DFT results

- Si(111), with one H on each top Si atom, etch step (*Si)SiH3 + H(g) → *Si• + SiH4(g) (H• breaking the last Si-Si back bond), 1.15 nm² cell: r2SCAN+rVV10 zero-point vibrational energy (ZPVE) correction to the reaction energy, with reactants and products at infinite separation 0.17 eV
- Si0.5Ge0.5(100)-(2×1), with one F on each dimer atom, etch step (*Ge)SiF3 → *GeF + SiF2(g) (SiF2 leaving; once the site has reacted with 2 F2), at a site where one Si atom starts bonded to F at 1.56, F at 1.59, F at 1.59, Ge at 2.36 Å, 1.22 nm² cell: r2SCAN+rVV10 (remark: one random arrangement of the alloy; other bonds change too) zero-point correction to the reaction energy to the separated products -0.10 eV